First-principles data

clean GaAs(001)-β2(2×4), neutral S atom on As's site, 2.55 nm² cell by rev-vdW-DF2//r2SCAN+rVV10 (remark: r2SCAN+rVV10 missed its lab check; the reference has a trapped carrier, so it depends on that one's depth) => E_seg (layer 7 → layer 1), negative if favorable -0.28 eV, segregation energy from the seventh atomic layer to the third atomic layer (a fourfold site) (negative if favourable) -0.40 eV, segregation energy from the seventh atomic layer to the fifth atomic layer, negative if favourable -0.22 eV